KAsO3 (space group P-1); r2SCAN; hole self-trapping energy: 1.19 eV; depth of the self-trapped hole's level: 2.66 eV
Mg4HfSn4GeF30 (space group P-1); r2SCAN; hole self-trapping energy: 1.84 eV; depth of the self-trapped hole's level: 3.55 eV
cubic strontium metasilicate (space group #221); r2SCAN; hole self-trapping energy: 0.31 eV; depth of the self-trapped hole's level: 1.16 eV
aeschynite-type calcium metaniobate; r2SCAN; hole self-trapping energy: 0.82 eV; depth of the self-trapped hole's level: 2.07 eV
orthorhombic InTlF₄ (space group #57); r2SCAN; hole self-trapping energy: 1.33 eV; depth of the self-trapped hole's level: 2.90 eV
molybdomenite (lead selenite); r2SCAN+rVV10; hole self-trapping energy: 0.21 eV; depth of the self-trapped hole's level: 1.10 eV
YScO3 (space group R-3); r2SCAN; hole self-trapping energy: 0.53 eV; depth of the self-trapped hole's level: 1.50 eV
hexagonal calcia (space group #194); r2SCAN; hole self-trapping energy: 0.13 eV; depth of the self-trapped hole's level: 0.85 eV
monoclinic AlCuCs₂Cl₆ (space group #15); r2SCAN; hole self-trapping energy: 1.16 eV; depth of the self-trapped hole's level: 2.23 eV
rhombohedral RbTiO₄H₃ (space group #148); r2SCAN+rVV10; hole self-trapping energy: 1.03 eV; depth of the self-trapped hole's level: 2.73 eV; depth of the level of a hole self-trapped on O: 2.73 eV
spinel disodium tungstate; r2SCAN; hole self-trapping energy: 0.58 eV; depth of the self-trapped hole's level: 1.48 eV
monoclinic NaMg₂Mo₂O₈(OH)·H₂O (space group #8); r2SCAN; hole self-trapping energy: 1.35 eV; depth of the self-trapped hole's level: 2.85 eV; depth of the level of a hole self-trapped on O: 2.85 eV
monoclinic Zn₇GeS₁₆H₁₆ (space group #5); r2SCAN; hole self-trapping energy: 0.81 eV; depth of the self-trapped hole's level: 1.81 eV
tetragonal GaNaGeO₄ (space group #82); r2SCAN; hole self-trapping energy: 1.03 eV; depth of the self-trapped hole's level: 2.35 eV
tetragonal Mg₅Rb₅CsBr₂Cl₁₄ (space group #107); r2SCAN+rVV10; hole self-trapping energy: 0.26 eV; depth of the self-trapped hole's level: 1.37 eV
monoclinic K₂C₂O₄·H₂O (space group #15); r2SCAN; hole self-trapping energy: 1.34 eV; depth of the self-trapped hole's level: 3.36 eV